Simulation summary

| Compound | Method | Activation barrier from the separately adsorbed reactants [eV] |
|---|---|---|
| *CHCHCCHO + *O → *CHCHCCO + *OH on Cu(111) | RPBE//rev-vdW-DF2 | 1.49 |